When tin monoxide (SnO) [Pmn2_1] is calculated with r²SCAN+rVV10 shifted to the HSE06 gap, the computed onset–gap separation (E_onset − E_gap) is 0.69 eV, the energy at which direct absorption first reaches 10 per micrometre is 3.02 eV, the direct-transition absorption coefficient α(589 nm) is 0.00 per μm and the ideal PCE at 0.5 μm absorber thickness (direct transitions only) is 5.3 %. When Na3HgF7 [Cm] is calculated with r2SCAN, the magnitude of the Hg spin magnetic moment with spin-orbit coupling is 0.52 Bohr magnetons and the net spin magnetisation including spin-orbit coupling is 1.94 μB per formula unit. When Br2Cl3FRb6 [C2/m] is calculated with r²SCAN+rVV10, the energy separation between the two highest valence bands is 0.00 eV. We ran r2SCAN on IrMg2Pt [Fm-3m] and found that its modulus of elasticity in shear is 76.8 GPa, its E is 197 GPa, its ν is 0.28, its crystal density is 12.1 g/cm^3, its bulk modulus of elasticity is 150 GPa and its universal anisotropy is 0.67. We ran r²SCAN+rVV10 on I3IrY3 [P2_1/m] and found that its 44 component of the elastic stiffness tensor in Voigt notation is 21.5 GPa, its 55 component of the elastic stiffness tensor in Voigt notation is 14.3 GPa, its 66 component of the elastic stiffness tensor in Voigt notation is 16.8 GPa, its 15 component of the elastic stiffness tensor in Voigt notation is -5.6 GPa, its 25 component of the elastic stiffness tensor in Voigt notation is -1.0 GPa and its 35 component of the elastic stiffness tensor in Voigt notation is -4.9 GPa. When B2 TaRu [Pm-3m] is calculated with r2SCAN, the T_C is 236 K, the magnetic transition temperature (MFA) is 276 K, the Curie–Weiss θ is 276 K and the magnon energy bandwidth is 381 meV. When FrBa2Zn2F9 [R3m] is calculated with r²SCAN shifted to the HSE06 gap, the energy at which direct absorption first reaches 1 per micrometre is 7.74 eV, the computed onset–gap separation (E_onset − E_gap) is 0.57 eV, the energy at which direct absorption first reaches 10 per micrometre is 8.78 eV, the direct-transition absorption coefficient α(589 nm) is 0.00 per μm and the ideal PCE at 0.5 μm absorber thickness (direct transitions only) is 0.0 %. When GdAgGe [P-62m] is calculated with r2SCAN, the maximum ρλ over the transport axes is 314 ×10⁻¹⁶ Ω m².